{"formula": "Co-Ag-Cu compound CoAgCu2", "sg": "R3m", "xc": "PBE", "DOS within ~0.2 eV of EF [states/eV per atom]": 0.612, "⟨vF⟩ [10⁵ m/s]": 4.595, "spin polarisation near the Fermi level [%]": -51.97, "largest local spin magnetic moment μ_spin [μB]": 1.784}